We ran PBEsol on Cs2NaRhCl6 (P-3m1) and found that its min. optical phonon freq. at Γ (imag. as negative) is 46.16 cm^-1, its mean clamped-ion dielectric constant is 3.004, its static refractive index n(0) averaged over directions is 1.733 and its signed birefringence (nε − nω) is -0.069. When AlBP₂ (No. 115) is calculated with PBEsol, the min. optical phonon freq. at Γ (imag. as negative) is 179.6 cm^-1. We ran PET-MAD-S 1.6 (machine-learned potential) on V₂LuYSe₈ (No. 82) (under biaxial strain of +1.5% in the (001) plane) and found that its min. optical phonon freq. at Γ (imag. as negative) is 53.69 cm^-1. We ran MEAM (force field) on SiC (Imm2) (at 10 GPa) and found that its min. optical phonon freq. at Γ (imag. as negative) is 145.2 cm^-1. We ran r2SCAN+D3(BJ) on Zr2SnPtSe8 (P3m1) and found that its min. optical phonon freq. at Γ (imag. as negative) is 16.57 cm^-1. When Zn₂Hg₃CdS₆ (No. 156) is calculated with Stillinger-Weber (force field), the min. optical phonon freq. at Γ (imag. as negative) is 30.28 cm^-1. We ran SevenNet-0 (machine-learned potential) on AuKBaF₆ (No. 5) (lattice fixed to that of BaAgAuF₆) and found that its min. optical phonon freq. at Γ (imag. as negative) is -40.63 cm^-1. When TaTe2 (P63/mmc) (on the lattice of VTe2) is calculated with vdW-DF2, the min. optical phonon freq. at Γ (imag. as negative) is 16.63 cm^-1. We ran HSE06 on CrAlF6 (R-3) and found that its min. optical phonon freq. at Γ (imag. as negative) is 101.5 cm^-1. We ran PET-OMAD-S (machine-learned potential) on B₂NP (No. 31) and found that its min. optical phonon freq. at Γ (imag. as negative) is 230.6 cm^-1, its isotropic average of the lattice thermal conductivity tensor at 300 K is 88.19 W/m·K and its κl,avg (300 K, no isotope scattering) is 94.18 W/m·K. We ran PBEsol on Ti₂Sr₂Ba₂Te₇Se (No. 1) (at a pressure of 2 GPa) and found that its min. optical phonon freq. at Γ (imag. as negative) is 28.04 cm^-1. When SrMg2Sb2O8 (R-3) is calculated with MACE-MPA-0 (machine-learned potential), the min. optical phonon freq. at Γ (imag. as negative) is -77.84 cm^-1. We ran GFN1-xTB (tight binding) on AlInPAs (No. 25) (+1.5% uniaxial deformation along [001], cell otherwise fixed) and found that its min. optical phonon freq. at Γ (imag. as negative) is 19.67 cm^-1. We ran PBEsol on Mn₄Mg₄Si₃Ge (No. 107) (uniaxial strain ε = +1% along [110]) (remark: not the ground state) and found that its min. optical phonon freq. at Γ (imag. as negative) is 112.3 cm^-1. When SnBaK₂I₆ (No. 146) (uniaxial strain ε = +1.6% along [112̄0]) is calculated with PBEsol, the min. optical phonon freq. at Γ (imag. as negative) is 26.27 cm^-1. When Al₄NP₂As (No. 160) (lattice fixed to that of Ga₄NP₂As) is calculated with PBEsol, the min. optical phonon freq. at Γ (imag. as negative) is 67.22 cm^-1. We ran r2SCAN on Cu3BiSe4 (C2/m) and found that its min. optical phonon freq. at Γ (imag. as negative) is 18.01 cm^-1. When VRu2Zn (P4/mmm) (-1.5% uniaxial strain along [110]) is calculated with PBEsol (remark: doubtful: differences from other cells or methods may come from unequal k-meshes, smearings or other settings), the min. optical phonon freq. at Γ (imag. as negative) is -44.19 cm^-1. We ran PBEsol on CdGeSe₂ (No. 123) and found that its min. optical phonon freq. at Γ (imag. as negative) is -92.59 cm^-1. When Cd₃Mg₂SeS₄ (No. 8) is calculated with PBEsol, the min. optical phonon freq. at Γ (imag. as negative) is 47.89 cm^-1, the mean clamped-ion dielectric constant is 5.455 and the static refractive index n(0) averaged over directions is 2.336. We ran HSE06+D3 on GaInSSe (No. 186) (shear strain of +2.25% between the [11̄00] and [0001] directions) and found that its min. optical phonon freq. at Γ (imag. as negative) is 10.64 cm^-1. When CdCs₂S₂ (No. 72) (+1.6% biaxial strain in (010), no Poisson relaxation) is calculated with PBEsol, the min. optical phonon freq. at Γ (imag. as negative) is 36.64 cm^-1, the mean clamped-ion dielectric constant is 4.146 and the static refractive index n(0) averaged over directions is 2.036. We ran HSE06 on Zn₂HgMgTe₄ (No. 115) and found that its min. optical phonon freq. at Γ (imag. as negative) is 30.26 cm^-1. When vacancy-ordered double perovskite Cs2HfBr6 (Fm-3m) (on the lattice of Cs2HfCl6) is calculated with HISS, the min. optical phonon freq. at Γ (imag. as negative) is 39.64 cm^-1. When WAlO4 (C2/m) (+1.5% shear strain between [100] and [010]) is calculated with HSE06, the min. optical phonon freq. at Γ (imag. as negative) is 160.1 cm^-1. We ran r2SCAN+rVV10 on Sn₂CdI₆ (No. 12) (uniaxial strain ε = -0.5% along [100]) and found that its min. optical phonon freq. at Γ (imag. as negative) is 20.47 cm^-1. We ran r2SCAN on AlGa₂N₃ (No. 119) (at a pressure of 5 GPa) and found that its min. optical phonon freq. at Γ (imag. as negative) is 187.5 cm^-1, its isotropic average of the lattice thermal conductivity tensor at 300 K is 143.2 W/m·K, its lattice thermal conductivity κ⊥ (normal to c) at 300 K is 162.8 W/m·K and its κl,avg (300 K, no isotope scattering) is 159.5 W/m·K. We ran PET-OMat-S (machine-learned potential) on Fe₈Mo (No. 139) (lattice fixed to that of MoCr₈) and found that its min. optical phonon freq. at Γ (imag. as negative) is 129.1 cm^-1. We ran HSE06 on Ir₄YCa (No. 216) (+3% biaxial strain in (001), no Poisson relaxation) and found that its min. optical phonon freq. at Γ (imag. as negative) is -50.34 cm^-1. When SrSiNb₂O₈ (No. 12) is calculated with r2SCAN, the min. optical phonon freq. at Γ (imag. as negative) is 60.66 cm^-1. We ran PBEsol on stannite SnCoAg₂S₄ (remark: not the ground state) and found that its min. optical phonon freq. at Γ (imag. as negative) is 51.05 cm^-1. When beta-cristobalite SiO₂ (No. 122) (under biaxial strain of +1.5% in the (110) plane) is calculated with r2SCAN, the min. optical phonon freq. at Γ (imag. as negative) is 128.4 cm^-1.